First-principles data

r2SCAN+rVV10 run on ScPb2CsBr8 (P-1) finished: cesium electric field gradient (Vzz) = -3.86 ×10²¹ V/m², asymmetry parameter η of the Cs EFG tensor = 0.77, Cs quadrupolar coupling constant CQ (absolute value) = 0.320 MHz, max. NQR freq. (Cs) = 0.064 MHz, lead electric field gradient (Vzz) = -10.6 ×10²¹ V/m², asymmetry parameter η of the Pb EFG tensor = 0.60
DFT-r2SCAN run on NbUKO6 (Pnma) finished: potassium electric field gradient (Vzz) = -1.02 ×10²¹ V/m², asymmetry parameter η of the K EFG tensor = 0.87, K quadrupolar coupling constant CQ (absolute value) = 1.49 MHz, max. NQR freq. (K) = 0.835 MHz, niobium electric field gradient (Vzz) = -2.79 ×10²¹ V/m², asymmetry parameter η of the Nb EFG tensor = 0.65
DFT-r2SCAN run on InPd3Ba2 (R-3m) finished: barium electric field gradient (Vzz) = 4.39 ×10²¹ V/m², asymmetry parameter η of the Ba EFG tensor = 0.00, Ba quadrupolar coupling constant CQ (absolute value) = 25.0 MHz, max. NQR freq. (Ba) = 12.5 MHz, palladium electric field gradient (Vzz) = -8.20 ×10²¹ V/m², asymmetry parameter η of the Pd EFG tensor = 0.43
r2SCAN+rVV10 run on IrSrNaCl6 (P-31c) finished: sodium electric field gradient (Vzz) = 0.067 ×10²¹ V/m², asymmetry parameter η of the Na EFG tensor = 0.00, Na quadrupolar coupling constant CQ (absolute value) = 0.169 MHz, max. NQR freq. (Na) = 0.085 MHz, strontium electric field gradient (Vzz) = 4.25 ×10²¹ V/m², asymmetry parameter η of the Sr EFG tensor = 0.00
r2SCAN+U run on Mn2KO4 (P-1) finished: potassium electric field gradient (Vzz) = -5.68 ×10²¹ V/m², asymmetry parameter η of the K EFG tensor = 0.40, K quadrupolar coupling constant CQ (absolute value) = 8.29 MHz, max. NQR freq. (K) = 4.25 MHz
DFT-r2SCAN run on CdRhCsH6 (P312) finished: cadmium electric field gradient (Vzz) = 20.1 ×10²¹ V/m², asymmetry parameter η of the Cd EFG tensor = 0.00, hydrogen electric field gradient (Vzz) = 1.09 ×10²¹ V/m², asymmetry parameter η of the H EFG tensor = 0.30, H quadrupolar coupling constant CQ (absolute value) = 0.075 MHz, max. NQR freq. (H) = 0.062 MHz
r2SCAN+U run on γII-lithium iron orthosilicate finished: lithium electric field gradient (Vzz) = 0.074 ×10²¹ V/m², asymmetry parameter η of the Li EFG tensor = 0.49, Li quadrupolar coupling constant CQ (absolute value) = 0.071 MHz, max. NQR freq. (Li) = 0.037 MHz, iron electric field gradient (Vzz) = 11.3 ×10²¹ V/m², asymmetry parameter η of the Fe EFG tensor = 1
DFT-r2SCAN run on CaMg2Ag4Zn (R-3m) finished: calcium electric field gradient (Vzz) = -0.87 ×10²¹ V/m², asymmetry parameter η of the Ca EFG tensor = 0.00, Ca quadrupolar coupling constant CQ (absolute value) = 0.860 MHz, max. NQR freq. (Ca) = 0.184 MHz, magnesium electric field gradient (Vzz) = 1.08 ×10²¹ V/m², asymmetry parameter η of the Mg EFG tensor = 0.00
DFT-r2SCAN run on Y4Sn2Ge (C2/m) finished: tin electric field gradient (Vzz) = 19.0 ×10²¹ V/m², asymmetry parameter η of the Sn EFG tensor = 0.46, germanium electric field gradient (Vzz) = 10.8 ×10²¹ V/m², asymmetry parameter η of the Ge EFG tensor = 0.16, Ge quadrupolar coupling constant CQ (absolute value) = 51.4 MHz, max. NQR freq. (Ge) = 8.55 MHz
DFT-r2SCAN run on Ga2Ni2Si (P-3m1) finished: nickel electric field gradient (Vzz) = 0.36 ×10²¹ V/m², asymmetry parameter η of the Ni EFG tensor = 0.00, Ni quadrupolar coupling constant CQ (absolute value) = 1.40 MHz, max. NQR freq. (Ni) = 0.698 MHz, gallium electric field gradient (Vzz) = -5.09 ×10²¹ V/m², asymmetry parameter η of the Ga EFG tensor = 0.00
DFT-r2SCAN run on FeNi8S8 (Fm-3m) finished: nickel electric field gradient (Vzz) = -5.62 ×10²¹ V/m², asymmetry parameter η of the Ni EFG tensor = 0.11, Ni quadrupolar coupling constant CQ (absolute value) = 22.0 MHz, max. NQR freq. (Ni) = 11.0 MHz
DFT-r2SCAN run on kotulskite (PdTe) (P63/mmc) finished: tellurium electric field gradient (Vzz) = 1.79 ×10²¹ V/m², asymmetry parameter η of the Te EFG tensor = 0.00
DFT-r2SCAN run on AgNaKPS4 (I-4) finished: sulfur electric field gradient (Vzz) = 19.1 ×10²¹ V/m², asymmetry parameter η of the S EFG tensor = 0.22, S quadrupolar coupling constant CQ (absolute value) = 32.1 MHz, max. NQR freq. (S) = 16.2 MHz
r2SCAN+rVV10 run on C11H17FN8O3 (P-1) finished: fluorine electric field gradient (Vzz) = 28.6 ×10²¹ V/m², asymmetry parameter η of the F EFG tensor = 0.05
r2SCAN+rVV10 run on Ra2SbI (R-3m) finished: radium electric field gradient (Vzz) = 10.4 ×10²¹ V/m², asymmetry parameter η of the Ra EFG tensor = 0.00, antimony electric field gradient (Vzz) = 4.28 ×10²¹ V/m², asymmetry parameter η of the Sb EFG tensor = 0.00, Sb quadrupolar coupling constant CQ (absolute value) = 56.2 MHz, max. NQR freq. (Sb) = 16.9 MHz
DFT-r2SCAN run on GaCr5V6 (Immm) finished: gallium electric field gradient (Vzz) = 1.19 ×10²¹ V/m², asymmetry parameter η of the Ga EFG tensor = 0.33, Ga quadrupolar coupling constant CQ (absolute value) = 4.91 MHz, max. NQR freq. (Ga) = 2.50 MHz